| crystal | symmetry | case | functional | calculated min. direct gap [eV] |
|---|---|---|---|---|
| niobium gallium fluoride NbGaF6 | - | (001)-oriented film, around 13 Å in thickness, indices relative to the ordered structure's axes, outermost F exchanged for Cl | HSE06 | 3.755 |
| ordered K2.5Li0.5Sb | R-3m, No. 166 | (11-20) surface plane, film thickness 11.9 Å | HISS | 0.892 |